thermal ALD of Cu on Cu(111) from [Cu(Me-amd)]2, then AlH3(N(CH3)3), doses: 10 Pa for 2 s then 100 Pa for 10 s, with 5 s purges, Me-amd: N,N'-dimethylacetamidinate
functional: a mean-field microkinetic model on r²SCAN+rVV10//rev-vdW-DF2 (worse than guessing on published processes)
remark: this model missed its lab check; the precursor already loosens a ligand as it lands; the model has no sink for the precursor's carbon, so any that stays limits growth; unlimited, CVD-like growth from an endless supply of gas, off the film's composition, with solid AlN favoured; the co-reactant alone keeps depositing its own metal
net number of Cu atoms deposited per unit area per cycle at 400 °C: 240000 atoms/nm²